DFT results

DFT (PBEsol) gives Hf3In4 (P4/mbm) a volume of 23 Å³ per atom.

DFT (r2SCAN) gives Y2IrNiAl (Imm2) a DOS within ~0.4 eV of EF of 0.687 states/eV per atom.

vdW-DF predicts that I substituting for Se (next to 1 Hg and 3 Mg) in MgHgSe2 (Pmn21) (1 in 16) (remark: doubtful: it includes the strain energy of another functional's geometry) has a ΔE_sub of 0.4 eV.

HSE12s gives the (010) surface of Fe3B (Pnma) (6.5 Å film) a calculated bandgap energy of 0.0 eV.